Relaxed structures from a DFT study of the reaction TiI4* → TiI3* + I* on Si-terminated C54-TiSi2(111) precovered with 8.8 CH3 per nm²

They can include metastable forms and reference structures, such as a clean host or a free molecule. Learned potentials proposed many of the starting structures, and made any amorphous part.

A slab (C12H36Si48Ti24), relaxed in rev-vdW-DF2 with the first 30 atoms held:
120
Lattice="11.8869 0 0 -3.2621 11.4608 0 0 0 27.5" pbc="T T F"
Si 0.07 2.651 6
Si 6.014 2.651 6
Si 2.945 6.471 6
Si 8.889 6.471 6
Si -0.123 10.292 6
Si 5.82 10.292 6
Si 3.042 1.896 6.934
Si 8.986 1.896 6.934
Si -0.026 5.716 6.934
Si 5.917 5.716 6.934
Si 2.849 9.536 6.934
Si 8.792 9.536 6.934
Ti 5.072 0.384 7.256
Ti 11.016 0.384 7.256
Ti 2.004 4.204 7.256
Ti 7.947 4.204 7.256
Ti -1.065 8.024 7.256
Ti 4.879 8.024 7.256
Ti -0.968 3.448 8.19
Ti 4.975 3.448 8.19
Ti 1.907 7.269 8.19
Ti 7.85 7.269 8.19
Ti -1.162 11.089 8.19
Ti 4.782 11.089 8.19
Si 1.062 1.936 8.512
Si 7.005 1.936 8.512
Si 3.937 5.757 8.512
Si 9.88 5.757 8.512
Si 0.868 9.577 8.512
Si 6.812 9.577 8.512
Si 10.001 1.204 9.449
Si 6.865 5.022 9.432
Si -2.154 8.811 9.447
Si 3.784 8.844 9.443
Si 4.013 1.22 9.473
Si 0.969 4.986 9.482
Si 8.844 3.422 9.686
Si -0.156 7.245 9.727
Si 5.788 7.271 9.697
Si 8.668 11.041 9.674
Si 2.712 11.1 9.694
Si 2.983 3.437 9.778
Si 8.759 6.494 10.535
Si 5.749 10.326 10.534
Si -0.018 2.738 10.624
Si 2.822 6.545 10.644
Si -0.257 10.304 10.563
Si 5.903 2.631 10.702
Ti 1.929 1.092 10.977
Ti 8.03 1.15 11.009
Ti -1.159 4.95 11.064
Ti 4.888 5.116 11.06
Ti 1.778 8.849 11.087
Ti 7.746 8.765 11.185
Ti 10.929 0.328 11.842
Ti 7.793 4.231 11.813
Ti 4.897 0.375 11.868
Ti 4.715 8.058 11.88
Ti 2.036 4.145 11.982
Ti -1.137 7.973 11.951
Si 0.814 6.379 12.226
Si -2.175 10.266 12.228
Si 3.72 10.437 12.171
Si 9.662 2.554 12.568
Si 4.716 3.143 12.722
Si 6.668 6.464 12.68
Si 0.508 2.082 12.892
Si 9.127 6.152 13.005
Si 6.126 10.015 12.992
Si 0.155 10.107 13.144
Si 3.072 1.584 13.249
Si 3.489 5.893 13.307
H 2.335 8.292 13.505
H 7.033 3.056 13.711
H 4.077 8.503 13.77
C 3.225 11.36 13.837
H 5.536 0.503 13.863
C 3.233 7.757 13.856
H 1.395 4.333 13.973
C 0.189 6.934 13.985
H 7.284 0.589 14.137
C 6.023 3.268 14.134
C 0.601 3.545 14.118
H -0.366 4.057 14.133
H -0.709 7.599 14.061
C 9.492 2.511 14.523
H -0.095 6.023 14.517
H 6.029 4.259 14.598
C 6.467 6.966 14.562
H 0.967 7.437 14.557
H 3.078 10.608 14.629
H 8.628 1.871 14.757
H 5.536 7.5 14.772
H 7.291 7.636 14.839
H 5.9 2.514 14.93
C 9.276 5.974 14.941
C 6.22 10.287 14.901
H 10.371 2.06 15.008
H 9.301 3.486 14.984
H 3.156 7.675 14.953
H 0.805 3.144 15.121
C 3.652 5.263 15.134
C 0.351 9.846 15.058
C 2.881 1.573 15.161
H 3.846 4.189 15.221
H 10.167 5.393 15.208
H 6.502 6.091 15.227
H 7.186 9.884 15.241
H 6.189 11.354 15.155
H 8.406 5.442 15.348
H 1.233 9.235 15.297
H 9.351 6.952 15.441
H 5.412 9.768 15.442
H 2.121 0.854 15.501
H 2.619 2.565 15.545
H -0.534 9.354 15.489
H 3.845 1.3 15.615
H 2.667 5.462 15.595
H 0.489 10.806 15.564
H 4.401 5.804 15.729
